First-principles data

| crystal | space group | system | functional | net spin moment [μ_B/atom] |
|---|---|---|---|---|
| PdPt2Ni | #47 | (110) facet, 4.5-Å-thick slab | DFT-PBE | 0.5 |